At the DFT-PBE level, InGaAl2O6 [Cm] (-2% uniaxial strain along [100]) shows an effective mass of electrons of 0.27 m_e. At the DFT-PBE level, α-GaAsO4 [P3121] (+3% biaxial strain in the (11-20) plane) shows a strain perpendicular to the (11-20) plane of -2.235 %.